Simulation summary

Li1 O6 Ru1 Y2 [#12], at 20 GPa / r²SCANh / calculated VBM–CBM gap 1.68 eV
La1 P4 Sc1 Y2 [#74], -1.5% biaxial strain in the (001) plane / DFT (r2SCAN) / E_strained − E_unstrained 5.899 meV per atom / mean biaxial stress (tension positive) -2.749 GPa
Br1 Cl2 I1 Mn2 [#160], +1% uniaxial strain along [0001], other dimensions held / hybrid DFT (HSE06) / calculated VBM–CBM gap 2.91 eV
Bi1 In2 Ir1 O8 [#65] / TM / DOS near EF (about ±0.4 eV) 0.180 states/eV per atom / spin polarization P close to the Fermi level 25.24 % / maximum local spin moment 1.048 μ_B
UAs [Fm-3m] / DFT (LDA) / magnetization M 0.91 μB per atom
LaTaO4 [Pbca], +1.2% biaxial strain in the (001) plane / DD-r²SCANH / calculated VBM–CBM gap 5.00 eV
Ag2 Mg1 S2 Se1 Si1 Te1 [#9] / hybrid DFT (HSE06) / calculated VBM–CBM gap 1.14 eV
Bi5SiS4 [I4/m] / hybrid DFT (HSE06) / DOS near EF (about ±0.2 eV) 0.431 states/eV per atom